Q: What does PET-OMat-S (machine-learned potential) give for the bismuth antimonide BiSb (space group R3m) (+1.5% biaxial strain in the (11-20) plane)?
A: The E(ε) − E(0) is 3.289 meV atom⁻¹ and the average in-plane stress (σ_xx + σ_yy)/2 (tensile > 0) is 1.036 GPa.

Q: What does DFT (PBE) give for CoAg3 (space group P-6m2) (+2% biaxial strain in the (0001) plane, other dimensions held) (remark: doubtful)?
A: The E(ε) − E(0) is 9.472 meV atom⁻¹.